Simulation summary

[r²SCAN] PbGeF6 [R-3]: ρ = 6.50 g/cm³, decomposition energy ΔEd (compound minus competing phases) = -77 meV/atom, cohesion energy = 4.18 eV atom⁻¹
[optB86b-vdW] LaBi2Te4I [R3m]: ρ = 6.58 g/cm³